* orthorhombic strontium trisulfide (space group Aea2, #41), (010) slab, 4.0 Å film: HSE06 hybrid DFT theoretical E_gap 2.58 eV
* cubic Cr23C6 (chromium carbide) (space group Fm-3m, #225): MS0 density of states within about 0.4 eV of the Fermi energy 0.745 states/eV per atom